Simulation summary

Formula  Space group  System  expt.  Theory  Remark  Surface formation energy [J/m^2]
rhombohedral LiSr4In3  No. 166  (01-18) surface plane  -  r²SCAN+rVV10  -  0.67
Ti3P  P42/n  (120) surface  -  r²SCAN  -  2.10
Ho2HgPb3  Cmmm  (130) surface  -  r²SCAN  -  0.72
SnV4O12  P-1  (10-1) surface  -  r²SCAN+rVV10  -  0.83
murchisite (Cr5S6)  -  (2-1-14) surface plane  -  r²SCAN  -  0.66
orthorhombic LiRhGeO4  No. 74  (1 0 1) surface plane  -  r²SCAN  -  1.27
Rb2KInF6  Fm-3m  (110) surface  -  r²SCAN  perhaps lowered by a distortion  0.32
RbTbTe2  R-3m  (10-14) surface  -  r²SCAN  -  0.28
Ba5Bi2O2  P4/mmm  (102) surface  -  r²SCAN+rVV10  may be polar  0.66
cubic NiGaGe  No. 216  (1 1 1) surface plane, no spin  -  r²SCAN  -  1.10
rock-salt TiC  -  (1 0 0) surface plane  TiC (Fm-3m): mean surface energy 1.19 J/m² (face)  r²SCAN  -  1.78
tetragonal ScTiAs  No. 139  (0 0 1) surface plane  -  r²SCAN  -  1.16
P4S3  Pnma  (210) surface  -  r²SCAN+rVV10  -  0.14
orthorhombic KTb2CuTe4  No. 63  (0 1 1) surface plane  -  r²SCAN  -  0.43
orthorhombic Ti2Pd2Au  No. 63  (1 0 0) surface plane  -  PBEsol  -  2.21
orthorhombic BaZnGeSe4  No. 40  (0 1 0) surface plane  -  r²SCAN  -  0.41
alpha-ZnCl2  -  (1 0 1) surface plane  -  r²SCAN+rVV10  may be polar  0.69
Zn2SiO4-III  -  (1 0 0) surface plane  -  r²SCAN  -  0.96
cubic Nb6AlSn  No. 200  (2 0 1) surface plane  -  r²SCAN  -  2.06
orthorhombic Mg5ZnN4  No. 59  (2 0 1) surface plane  -  r²SCAN  -  1.11
monoclinic In2Se3  No. 9  (0 1 0) surface plane  -  r²SCAN+rVV10  -  0.48
hexagonal La3ZnRhS7  No. 173  (10-10) surface plane  -  r²SCAN  -  0.74
monoclinic GeSbS  No. 12  (1 0 0) surface plane  -  r²SCAN+rVV10  -  0.18
monoclinic Dy4MgS7  No. 8  (0 1 0) surface plane  -  r²SCAN+rVV10  -  1.24
tetragonal In3AlP4  No. 121  (2 1 1) surface plane  -  r²SCAN  -  0.95
hexagonal CaIn2Sb2  No. 194  (10-10) surface plane  -  r²SCAN+rVV10  -  0.65
orthorhombic CuMnTiS4  No. 74  (1 1 0) surface plane  -  r²SCAN  -  0.48
cubic CaPb3  No. 221  (1 1 0) surface plane  -  r²SCAN  -  0.53
orthorhombic Sc2SnTe4  No. 62  (1 0 0) surface plane  -  r²SCAN  -  0.27
orthorhombic Zr2Ga3  No. 43  (3 1 1) surface plane  -  r²SCAN+rVV10  -  2.01
Ag2HgSiS4  Pmn21  (230) surface  -  r²SCAN+rVV10  perhaps lowered by a distortion  0.38
tetragonal KSrNb2O6  No. 123  (1 0 1) surface plane  -  r²SCAN  -  1.32